Simulation summary

PBEsol predicts that IrPdCuGa (F-43m) has a K0 of 220 GPa.
SG4 predicts that Cu2InGaS4 (I-42m) has a K0 of 82 GPa.
PBEsol gives Ba4CaTe5 (R-3m) a K0 of 34 GPa.
SevenNet-0 (machine-learned potential) predicts that RuAgF6 (P-31c) has a K0 of 10 GPa.